Simulation summary

Task: estimate the evGW0 from r²SCAN result for Mg2GeSiN4 (Pmn2_1).
Answer: smallest direct gap from eigenvalue self-consistent GW0 4.77 eV

Task: estimate the evGW0 from r²SCAN result for Ga3Mo2S7 (P-6).
Answer: smallest direct gap from eigenvalue self-consistent GW0 2.36 eV